Relaxed structures from a DFT study of interstitial C at the prismatic ⟨a⟩ edge dislocation in Co (P63/mmc)

They can include metastable forms and reference structures, such as a clean host or a free molecule. Learned potentials proposed many of the starting structures, and made any amorphous part.

The defect in the dipole's cell (CCo648, net moment 1070.7 μB), relaxed in RPBE with the first 422 atoms held:
649
Lattice="34.2018 0 0 1.196 26.1624 0 0 0 8.156" pbc="T T T"
Co 17.907 1.325 0.001
Co 15.282 1.448 0.001
Co 33.582 1.363 0.001
Co 2.027 1.491 0.001
Co 4.681 1.609 0.001
Co 12.645 1.569 0.001
Co 7.336 1.68 0.001
Co 10.004 1.654 0.001
Co 21.863 3.33 0.001
Co 29.584 3.343 0.001
Co 19.279 3.416 0.001
Co 32.184 3.433 0.001
Co 0.604 3.548 0.001
Co 16.681 3.523 0.001
Co 14.055 3.643 0.001
Co 3.256 3.677 0.001
Co 5.948 3.788 0.001
Co 8.689 3.794 0.001
Co 11.393 3.764 0.001
Co 20.625 5.539 0.001
Co 23.17 5.476 0.001
Co 25.712 5.454 0
Co 28.258 5.478 0
Co 30.814 5.542 0
Co 18.069 5.632 0.001
Co 33.387 5.639 0
Co 15.489 5.74 0.001
Co 1.791 5.756 0
Co 4.462 5.893 0
Co 12.86 5.859 0.001
Co 7.307 5.96 0.001
Co 10.089 5.976 0.001
Co 24.451 7.643 0
Co 26.961 7.641 0
Co 21.945 7.691 0.001
Co 29.471 7.686 0
Co 19.448 7.778 0.001
Co 31.973 7.774 0
Co 16.964 7.889 0.001
Co 34.456 7.896 0.001
Co 14.511 8.026 0.001
Co 2.693 8.055 0.001
Co 12.108 8.194 0.001
Co 5.075 8.252 0.001
Co 7.418 8.374 0.002
Co 9.756 8.363 0.001
Co 25.699 9.824 0
Co 28.177 9.848 0
Co 20.755 9.941 0.001
Co 23.222 9.857 0
Co 30.647 9.928 0
Co 33.101 10.05 0.001
Co 18.301 10.056 0.001
Co 1.332 10.203 0.001
Co 15.864 10.191 0.001
Co 13.442 10.341 0.001
Co 3.75 10.373 0.001
Co 6.172 10.517 0.001
Co 11.025 10.488 0.001
Co 8.597 10.565 0.001
Co 19.579 12.227 0.001
Co 17.148 12.363 0.001
Co 34.24 12.359 0.001
Co 2.466 12.515 0.001
Co 14.72 12.501 0.001
Co 4.905 12.645 0.001
Co 12.286 12.629 0.001
Co 7.365 12.718 0.001
Co 9.833 12.71 0.001
Co 18.404 14.535 0.001
Co 1.202 14.665 0.001
Co 15.973 14.668 0.001
Co 3.648 14.791 0.001
Co 13.531 14.785 0.001
Co 6.114 14.875 0.001
Co 8.594 14.902 0.001
Co 11.071 14.87 0.001
Co 17.246 16.829 0.001
Co 2.369 16.935 0.001
Co 14.794 16.94 0.001
Co 4.845 17.024 0.001
Co 12.322 17.026 0.001
Co 7.337 17.072 0.001
Co 9.833 17.072 0.001
Co 16.109 19.079 0.001
Co 3.535 19.158 0.001
Co 6.054 19.223 0.001
Co 8.577 19.248 0.001
Co 11.097 19.229 0.001
Co 13.61 19.169 0.001
Co 4.732 21.344 0.001
Co 14.95 21.284 0.001
Co 7.291 21.399 0.001
Co 9.845 21.406 0.001
Co 12.396 21.365 0.001
Co 3.377 23.429 0.001
Co 16.319 23.366 0.001
Co 5.975 23.517 0.001
Co 11.141 23.542 0.001
Co 13.726 23.47 0.001
Co 8.561 23.56 0.001
Co 17.711 25.425 0.001
Co 1.986 25.481 0.001
Co 15.089 25.548 0.001
Co 4.62 25.599 0.001
Co 12.473 25.646 0.001
Co 7.243 25.683 0.001
Co 9.857 25.705 0.001
Co 16.566 0.744 2.04
Co 0.731 0.806 2.04
Co 3.376 0.924 2.04
Co 13.939 0.867 2.04
Co 6.025 1.021 2.04
Co 8.662 1.047 2.04
Co 11.309 0.97 2.04
Co 20.552 2.698 2.04
Co 30.901 2.732 2.04
Co 17.96 2.802 2.04
Co 33.513 2.845 2.04
Co 15.352 2.922 2.04
Co 1.942 2.969 2.04
Co 12.724 3.042 2.04
Co 4.597 3.087 2.04
Co 10.064 3.137 2.04
Co 7.308 3.195 2.04
Co 21.884 4.802 2.04
Co 24.435 4.759 2.039
Co 26.988 4.764 2.04
Co 29.547 4.817 2.04
Co 19.329 4.884 2.04
Co 32.116 4.905 2.04
Co 0.498 5.011 2.04
Co 16.766 4.986 2.04
Co 3.113 5.12 2.04
Co 14.178 5.092 2.04
Co 5.794 5.2 2.04
Co 8.76 5.176 2.04
Co 11.54 5.184 2.04
Co 23.183 6.936 2.039
Co 25.704 6.915 2.039
Co 28.227 6.94 2.039
Co 20.671 6.998 2.04
Co 30.746 7.003 2.039
Co 18.172 7.089 2.04
Co 33.251 7.098 2.04
Co 1.523 7.213 2.04
Co 15.695 7.195 2.04
Co 3.937 7.349 2.04
Co 13.263 7.314 2.04
Co 10.896 7.438 2.04
Co 6.281 7.463 2.041
Co 8.582 7.479 2.041
Co 21.96 9.141 2.04
Co 24.448 9.093 2.039
Co 26.944 9.091 2.039
Co 29.437 9.137 2.039
Co 19.489 9.227 2.04
Co 31.914 9.225 2.04
Co 17.037 9.339 2.04
Co 34.367 9.346 2.04
Co 2.593 9.495 2.04
Co 14.605 9.47 2.04
Co 12.192 9.616 2.04
Co 5.001 9.655 2.04
Co 9.791 9.741 2.04
Co 7.399 9.761 2.041
Co 20.752 11.383 2.04
Co 18.31 11.501 2.04
Co 33.081 11.494 2.04
Co 1.31 11.644 2.04
Co 15.879 11.634 2.04
Co 3.734 11.798 2.04
Co 13.454 11.774 2.04
Co 6.161 11.919 2.04
Co 11.028 11.897 2.04
Co 8.596 11.958 2.04
Co 17.136 13.806 2.04
Co 14.705 13.942 2.04
Co 2.472 13.952 2.04
Co 4.911 14.076 2.04
Co 7.362 14.142 2.04
Co 9.819 14.136 2.04
Co 12.267 14.062 2.04
Co 15.982 16.112 2.04
Co 3.635 16.233 2.04
Co 13.528 16.227 2.04
Co 6.105 16.314 2.04
Co 8.584 16.34 2.04
Co 11.061 16.309 2.04
Co 14.834 18.39 2.04
Co 4.811 18.475 2.04
Co 7.321 18.523 2.04
Co 9.83 18.522 2.04
Co 12.336 18.475 2.04
Co 16.21 20.536 2.04
Co 3.465 20.619 2.04
Co 13.654 20.628 2.04
Co 6.022 20.685 2.04
Co 8.568 20.71 2.04
Co 11.11 20.689 2.04
Co 4.695 22.818 2.04
Co 12.416 22.836 2.04
Co 14.999 22.752 2.04
Co 7.276 22.873 2.04
Co 9.846 22.879 2.04
Co 16.37 24.843 2.04
Co 3.33 24.912 2.04
Co 5.953 25.005 2.04
Co 8.555 25.049 2.04
Co 11.148 25.03 2.04
Co 13.756 24.95 2.04
Co 17.907 1.325 4.079
Co 15.282 1.448 4.079
Co 33.582 1.363 4.079
Co 2.027 1.491 4.079
Co 4.681 1.609 4.079
Co 12.645 1.569 4.079
Co 7.336 1.68 4.079
Co 10.004 1.654 4.079
Co 21.863 3.33 4.079
Co 29.584 3.343 4.079
Co 19.279 3.416 4.079
Co 32.184 3.433 4.079
Co 0.604 3.548 4.078
Co 16.681 3.523 4.079
Co 14.055 3.643 4.079
Co 3.256 3.677 4.079
Co 5.948 3.788 4.079
Co 8.689 3.794 4.079
Co 11.393 3.764 4.079
Co 20.625 5.539 4.079
Co 23.17 5.476 4.079
Co 25.712 5.454 4.078
Co 28.258 5.478 4.078
Co 30.814 5.542 4.078
Co 18.069 5.632 4.079
Co 33.387 5.639 4.078
Co 15.489 5.74 4.079
Co 1.791 5.756 4.078
Co 4.462 5.893 4.078
Co 12.86 5.859 4.079
Co 7.307 5.96 4.079
Co 10.089 5.976 4.079
Co 24.451 7.643 4.078
Co 26.961 7.641 4.078
Co 21.945 7.691 4.079
Co 29.471 7.686 4.078
Co 19.448 7.778 4.079
Co 31.973 7.774 4.078
Co 16.964 7.889 4.079
Co 34.456 7.897 4.079
Co 14.511 8.026 4.079
Co 2.693 8.055 4.079
Co 12.108 8.194 4.079
Co 5.075 8.252 4.079
Co 7.418 8.374 4.08
Co 9.756 8.363 4.079
Co 25.699 9.824 4.078
Co 28.177 9.848 4.078
Co 20.755 9.941 4.079
Co 23.222 9.857 4.078
Co 30.647 9.928 4.078
Co 33.101 10.05 4.079
Co 18.301 10.056 4.079
Co 1.332 10.203 4.079
Co 15.864 10.191 4.079
Co 13.442 10.341 4.079
Co 3.75 10.373 4.079
Co 6.172 10.517 4.079
Co 11.025 10.488 4.079
Co 8.597 10.565 4.079
Co 19.579 12.227 4.079
Co 17.148 12.363 4.079
Co 34.24 12.359 4.079
Co 2.466 12.515 4.079
Co 14.72 12.501 4.079
Co 4.905 12.645 4.079
Co 12.286 12.629 4.079
Co 7.365 12.718 4.079
Co 9.833 12.71 4.079
Co 18.404 14.535 4.079
Co 1.202 14.665 4.079
Co 15.973 14.668 4.079
Co 3.648 14.791 4.079
Co 13.531 14.785 4.079
Co 6.114 14.875 4.079
Co 8.594 14.902 4.079
Co 11.071 14.87 4.079
Co 17.246 16.829 4.079
Co 2.369 16.935 4.079
Co 14.794 16.94 4.079
Co 4.845 17.024 4.079
Co 12.322 17.026 4.079
Co 7.337 17.072 4.079
Co 9.833 17.072 4.079
Co 16.109 19.079 4.079
Co 3.535 19.158 4.079
Co 6.054 19.223 4.079
Co 8.577 19.248 4.079
Co 11.097 19.229 4.079
Co 13.61 19.169 4.079
Co 4.732 21.344 4.079
Co 14.95 21.284 4.079
Co 7.291 21.399 4.079
Co 9.845 21.406 4.079
Co 12.396 21.365 4.079
Co 3.377 23.429 4.079
Co 16.319 23.366 4.079
Co 5.975 23.517 4.079
Co 11.141 23.542 4.079
Co 13.726 23.47 4.079
Co 8.561 23.56 4.079
Co 17.711 25.425 4.079
Co 1.986 25.481 4.079
Co 15.089 25.548 4.079
Co 4.62 25.599 4.079
Co 12.473 25.646 4.079
Co 7.243 25.683 4.079
Co 9.857 25.705 4.079
Co 16.566 0.744 6.118
Co 0.731 0.806 6.118
Co 3.376 0.924 6.118
Co 13.939 0.867 6.118
Co 6.025 1.021 6.118
Co 8.662 1.047 6.118
Co 11.309 0.97 6.118
Co 20.552 2.698 6.118
Co 30.901 2.732 6.118
Co 17.96 2.802 6.118
Co 33.513 2.845 6.118
Co 15.352 2.922 6.118
Co 1.942 2.969 6.118
Co 12.724 3.042 6.118
Co 4.597 3.087 6.118
Co 10.064 3.137 6.118
Co 7.308 3.195 6.118
Co 21.884 4.802 6.118
Co 24.435 4.759 6.117
Co 26.988 4.764 6.118
Co 29.547 4.817 6.118
Co 19.329 4.884 6.118
Co 32.116 4.905 6.118
Co 0.498 5.011 6.118
Co 16.766 4.986 6.118
Co 3.113 5.12 6.118
Co 14.178 5.092 6.118
Co 5.794 5.2 6.118
Co 8.76 5.176 6.118
Co 11.54 5.184 6.118
Co 23.183 6.936 6.117
Co 25.704 6.915 6.117
Co 28.227 6.94 6.117
Co 20.671 6.998 6.118
Co 30.746 7.003 6.117
Co 18.172 7.089 6.118
Co 33.251 7.098 6.118
Co 1.523 7.213 6.118
Co 15.695 7.195 6.118
Co 3.937 7.349 6.118
Co 13.263 7.314 6.118
Co 10.896 7.438 6.118
Co 6.281 7.463 6.119
Co 8.582 7.479 6.119
Co 21.96 9.141 6.118
Co 24.448 9.093 6.117
Co 26.944 9.091 6.117
Co 29.437 9.137 6.117
Co 19.489 9.227 6.118
Co 31.914 9.225 6.118
Co 17.037 9.339 6.118
Co 34.367 9.346 6.118
Co 2.593 9.495 6.118
Co 14.605 9.47 6.118
Co 12.192 9.616 6.118
Co 5.001 9.655 6.118
Co 9.791 9.741 6.118
Co 7.399 9.761 6.119
Co 20.752 11.383 6.118
Co 18.31 11.501 6.118
Co 33.081 11.494 6.118
Co 1.31 11.644 6.118
Co 15.879 11.634 6.118
Co 3.734 11.798 6.118
Co 13.454 11.774 6.118
Co 6.161 11.919 6.118
Co 11.028 11.897 6.118
Co 8.596 11.958 6.118
Co 17.136 13.806 6.118
Co 14.705 13.942 6.118
Co 2.472 13.952 6.118
Co 4.911 14.076 6.118
Co 7.362 14.142 6.118
Co 9.819 14.136 6.118
Co 12.267 14.062 6.118
Co 15.982 16.112 6.118
Co 3.635 16.233 6.118
Co 13.528 16.227 6.118
Co 6.105 16.314 6.118
Co 8.584 16.34 6.118
Co 11.061 16.309 6.118
Co 14.834 18.39 6.118
Co 4.811 18.475 6.118
Co 7.321 18.523 6.118
Co 9.83 18.522 6.118
Co 12.336 18.475 6.118
Co 16.21 20.536 6.118
Co 3.465 20.619 6.118
Co 13.654 20.628 6.118
Co 6.022 20.685 6.118
Co 8.568 20.71 6.118
Co 11.11 20.689 6.118
Co 4.695 22.818 6.118
Co 12.416 22.836 6.118
Co 14.999 22.752 6.118
Co 7.276 22.873 6.118
Co 9.846 22.879 6.118
Co 16.37 24.843 6.118
Co 3.33 24.912 6.118
Co 5.953 25.005 6.118
Co 8.555 25.049 6.118
Co 11.148 25.03 6.118
Co 13.756 24.95 6.118
Co 23.133 1.133 0.001
Co 25.722 1.103 0.001
Co 28.316 1.146 0.001
Co 20.514 1.228 0.001
Co 30.948 1.252 0.001
Co 24.435 3.283 0
Co 27.001 3.286 0.001
Co 24.463 12.029 0
Co 26.919 12.016 0
Co 22.015 12.108 0.001
Co 29.373 12.079 0
Co 31.812 12.201 0.001
Co 25.687 14.201 0
Co 28.125 14.228 0
Co 23.255 14.273 0
Co 30.556 14.348 0
Co 20.831 14.4 0.001
Co 32.976 14.513 0.001
Co 24.494 16.432 0
Co 26.895 16.387 0
Co 29.303 16.48 0
Co 22.095 16.565 0.001
Co 19.68 16.7 0.001
Co 31.701 16.661 0.001
Co 34.124 16.811 0.001
Co 25.725 18.613 0
Co 28.055 18.61 0
Co 23.406 18.766 0.001
Co 30.375 18.819 0.001
Co 21.018 18.856 0.001
Co 32.782 18.946 0.001
Co 18.584 18.971 0.001
Co 1.04 19.063 0.001
C 26.919 20.186 0.001
Co 28.662 20.95 0.001
Co 22.64 21.001 0.001
Co 25.185 20.956 0.002
Co 31.217 21.046 0.001
Co 20.065 21.079 0.001
Co 17.503 21.183 0.001
Co 33.8 21.154 0.001
Co 2.169 21.259 0.001
Co 26.931 22.863 0.001
Co 24.138 23.085 0.001
Co 29.711 23.098 0.001
Co 21.514 23.153 0.001
Co 32.351 23.205 0.001
Co 18.911 23.254 0.001
Co 34.972 23.321 0.001
Co 25.615 25.093 0.001
Co 28.231 25.102 0.001
Co 22.942 25.223 0.001
Co 30.908 25.247 0.001
Co 20.322 25.316 0.001
Co 33.552 25.362 0.001
Co 26.939 20.229 1.943
Co 24.421 0.449 2.039
Co 21.8 0.527 2.041
Co 27.028 0.463 2.039
Co 19.184 0.627 2.041
Co 29.657 0.563 2.041
Co 32.292 0.682 2.041
Co 23.14 2.621 2.04
Co 25.718 2.598 2.039
Co 28.301 2.639 2.04
Co 23.21 11.298 2.039
Co 25.686 11.262 2.039
Co 28.168 11.285 2.039
Co 30.636 11.366 2.039
Co 26.917 13.441 2.039
Co 21.998 13.544 2.04
Co 24.448 13.457 2.039
Co 29.381 13.508 2.039
Co 31.822 13.64 2.04
Co 19.565 13.669 2.04
Co 34.248 13.798 2.04
Co 25.69 15.597 2.038
Co 28.122 15.631 2.038
Co 23.263 15.69 2.041
Co 20.845 15.834 2.039
Co 30.545 15.778 2.041
Co 18.421 15.979 2.04
Co 32.96 15.952 2.04
Co 1.187 16.107 2.04
Co 24.544 17.819 2.033
Co 29.236 17.893 2.038
Co 22.185 17.988 2.033
Co 19.774 18.144 2.041
Co 31.609 18.099 2.037
Co 17.317 18.277 2.04
Co 34.04 18.259 2.041
Co 2.314 18.385 2.041
Co 21.371 20.308 2.041
Co 18.771 20.424 2.04
Co 32.511 20.399 2.041
Co 35.102 20.52 2.041
Co 22.836 22.417 2.039
Co 25.513 22.372 2.041
Co 28.36 22.382 2.046
Co 20.201 22.529 2.041
Co 31.041 22.484 2.039
Co 17.591 22.646 2.04
Co 33.682 22.614 2.041
Co 2.096 22.729 2.04
Co 24.252 24.524 2.046
Co 26.928 24.453 2.031
Co 21.614 24.611 2.041
Co 29.602 24.555 2.043
Co 18.988 24.724 2.04
Co 32.256 24.674 2.041
Co 34.898 24.799 2.04
Co 26.888 17.766 2.061
Co 24.053 20.193 2.093
Co 29.863 20.261 2.069
Co 23.132 1.131 4.079
Co 25.722 1.106 4.079
Co 28.317 1.148 4.079
Co 20.518 1.222 4.079
Co 30.946 1.249 4.079
Co 24.435 3.284 4.079
Co 27.002 3.288 4.079
Co 24.463 12.03 4.078
Co 26.919 12.018 4.078
Co 22.016 12.108 4.079
Co 29.372 12.08 4.078
Co 31.811 12.203 4.079
Co 25.687 14.205 4.078
Co 28.124 14.234 4.078
Co 23.257 14.276 4.079
Co 20.83 14.398 4.079
Co 30.551 14.356 4.079
Co 32.975 14.513 4.079
Co 24.5 16.433 4.078
Co 26.891 16.386 4.078
Co 29.286 16.497 4.078
Co 22.094 16.558 4.079
Co 19.68 16.699 4.079
Co 31.696 16.661 4.079
Co 34.121 16.812 4.079
Co 23.396 18.714 4.079
Co 25.719 18.687 4.078
Co 28.019 18.698 4.078
Co 30.361 18.795 4.079
Co 21.026 18.854 4.079
Co 32.769 18.945 4.079
Co 18.586 18.971 4.079
Co 1.037 19.063 4.079
Co 22.684 20.983 4.079
Co 25.439 20.974 4.079
Co 28.496 20.957 4.079
Co 31.187 21.037 4.079
Co 20.076 21.077 4.079
Co 17.506 21.183 4.079
Co 33.792 21.152 4.079
Co 2.167 21.259 4.079
Co 26.945 22.927 4.079
Co 24.171 23.034 4.079
Co 21.527 23.138 4.079
Co 29.693 23.07 4.079
Co 32.343 23.195 4.079
Co 18.914 23.251 4.079
Co 34.97 23.319 4.079
Co 25.615 25.102 4.079
Co 28.237 25.119 4.079
Co 22.953 25.204 4.079
Co 30.902 25.236 4.079
Co 20.327 25.309 4.079
Co 33.549 25.358 4.079
Co 24.421 0.449 6.118
Co 21.8 0.527 6.116
Co 27.028 0.463 6.119
Co 19.184 0.627 6.117
Co 29.657 0.563 6.117
Co 32.292 0.682 6.117
Co 23.14 2.621 6.117
Co 25.718 2.598 6.118
Co 28.301 2.639 6.118
Co 23.21 11.298 6.117
Co 25.686 11.262 6.117
Co 28.168 11.285 6.117
Co 30.636 11.366 6.117
Co 26.917 13.441 6.117
Co 21.998 13.544 6.117
Co 24.448 13.457 6.118
Co 29.381 13.508 6.118
Co 31.822 13.64 6.117
Co 19.565 13.669 6.118
Co 34.248 13.798 6.118
Co 25.69 15.597 6.119
Co 28.122 15.631 6.119
Co 23.263 15.69 6.116
Co 20.845 15.834 6.118
Co 30.545 15.778 6.116
Co 18.421 15.979 6.118
Co 32.96 15.952 6.118
Co 1.187 16.107 6.118
Co 24.544 17.819 6.124
Co 26.888 17.766 6.096
Co 29.236 17.893 6.119
Co 22.185 17.988 6.125
Co 19.774 18.144 6.117
Co 31.609 18.099 6.12
Co 17.317 18.277 6.118
Co 34.04 18.259 6.117
Co 2.314 18.385 6.118
Co 24.053 20.193 6.065
Co 21.371 20.308 6.117
Co 29.863 20.261 6.089
Co 18.771 20.424 6.117
Co 32.511 20.399 6.117
Co 35.102 20.52 6.118
Co 22.836 22.417 6.118
Co 25.512 22.372 6.117
Co 28.36 22.382 6.113
Co 20.201 22.529 6.117
Co 31.041 22.484 6.12
Co 17.591 22.646 6.118
Co 33.681 22.614 6.118
Co 2.096 22.729 6.118
Co 24.252 24.524 6.112
Co 26.928 24.453 6.127
Co 21.614 24.611 6.117
Co 29.602 24.555 6.115
Co 18.988 24.724 6.117
Co 32.256 24.674 6.118
Co 34.898 24.799 6.118
Co 26.939 20.229 6.215
